[PBE0] orthorhombic TiF2Cl2 (No. 65), +1% biaxial (010) strain at constant perpendicular cell length: computed smallest valence-to-conduction band gap at the same k-point = 3.437 eV
[GGA-PBEsol] Mg3ZnO4 (P4/mmm): formation energy from the elements = -2.4 eV/atom
[MACE-MPA-0 (machine-learned potential)] V2Nb2MoC5 (R-3m): elastic constant C44 = 208.5 GPa, VRH Poisson's ratio = 0.281, longitudinal wave velocity of the polycrystalline aggregate = 8.704 km s⁻¹, transverse wave speed c_T in a polycrystalline solid = 4.800 km s⁻¹, elastic Debye temperature θ_D = 732.6 K
[GGA-PBE] tetragonal ordered InP0.8As0.2 (No. 82), P = 2 GPa: computed smallest valence-to-conduction band gap at the same k-point = 0.445 eV
[PET-OMat-S (machine-learned potential)] tetragonal Mn3FePt12 (No. 123): atomic volume = 15 Å³/atom
[GGA-PBE] orthorhombic TaNb5P6 (No. 44), biaxially strained by -1.2% in the (010) plane: maximum first-shell bond length around tantalum = 2.540 Å, lattice strain Δd/d_0 of the (010) planes = 1.023 %
[GGA-PBEsol] normal spinel Mg2SnO4: lowest Γ-point phonon frequency excluding acoustic modes (imaginary reported as negative) = 145.4 cm⁻¹, direction-averaged optical dielectric constant = 3.867, direction-averaged n(0) = 1.967, Δn (n_e − n_o) = 0.000
[GGA-PBE] rhombohedral ZnIn2SiO6 (No. 148), biaxially strained by +1% in the (0001) plane: strain energy = 2.399 meV per atom, average in-plane normal stress (+ tensile, − compressive) = 3.830 GPa